First-principles data

DFT-PBE run on orthorhombic Mg₁₀InAs in Amm2, orthorhombic, neutral As antisite on the Mg site (AsMg) (site 1 of 7), 36-atom cell finished: density of states within about 0.4 eV of the Fermi level = 0.363 states/eV per atom
DFT-r2SCAN run on orthorhombic AgCd₂AlTe₄ in Pmm2, orthorhombic, neutral Te vacancy defect (VTe) (next to 2 Al and 2 Cd), 32-atom cell (remark: doubtful: the average over energy may be far from the value at the Fermi level itself, and can even change the other way) finished: density of states within about 0.4 eV of the Fermi level = 0.027 states/eV per atom
PW91 run on cubic perovskite BaRuO3 in Pm-3m finished: density of states within about 0.4 eV of the Fermi level = 0.646 states/eV per atom
DFT-PBE run on monoclinic ZrTiN₂ in C2/m, monoclinic, Nb dopant on a Zr site (NbZr), 12.5% Nb finished: density of states within about 0.4 eV of the Fermi level = 0.413 states/eV per atom